Calculated properties

Mn4FeGa3 (P4/mmm) by DFT (r2SCAN) → ΔEf -0.2 eV/atom
monoclinic TiLa₂O₅(100) slab (P2₁/c, No. 14), slab: large by the study of adsorption in HSE06 (starting from r2SCAN's structures) → E_ads of OH (HSE06) 1.65 eV
orthorhombic VMg₂BiO₆ (Pnma, No. 62) by hybrid DFT (HSE06) → magnetic moment 0.0 μB per atom
CuAu3Al2 (Pmc21) by DFT (r2SCAN) → ΔEf -0.3 eV/atom
Tl2CuVSe4 (C2) by an optimally tuned hybrid (PBE-based) → optimally tuned short-range exact-exchange fraction 20.9 %, spatial spread of the Wannier orbital on which the hybrid functional is tuned 4.48 Å²
ScZr3N4 (Pm-3m) by DFT (r2SCAN) → volume 12 Å³ per atom
trigonal HfSi₂N₄ (P3̄m1, No. 164) by hybrid DFT (HSE06) → ΔEf -1.2 eV/atom
Na4Nb2SbAsO12 (C2) by DFT (r2SCAN) → magnetic moment 0.0 μB per atom
trigonal Nd₄O₅Se (P3̄m1, No. 164) by DFT (r2SCAN) → modulus of elasticity in shear 51 GPa, E-modulus 135 GPa
SrZn2Si2 (I4/mmm) by DFT (r2SCAN) → compression modulus 72 GPa
orthorhombic Sc₁₆CsN₁₆ (Cmmm, No. 65) by DFT (r2SCAN) → volume 14 Å³ per atom
CsTi9B12Sb6 (P-31m) by DFT (r2SCAN) → modulus of elasticity in shear 35 GPa, E-modulus 90 GPa
orthorhombic ReMoTlO₇ (Cmc2₁, No. 36) by r2SCAN+U+rVV10 → volume 15 Å³ per atom
monoclinic Hg₂Ag₃Sc (P2₁/m, No. 11) by DFT (r2SCAN) → volume 19 Å³ per atom
Li2MgFe2Ti5N10 (Cm) by DFT (r2SCAN) → ΔEf -1.2 eV/atom
tetragonal GaCuSiSe₄(001) slab (I4̄, No. 82), slab: large by the study of adsorption in HSE06+D4 (starting from r2SCAN's structures) → HSE06-D4 adsorption energy of CO -0.82 eV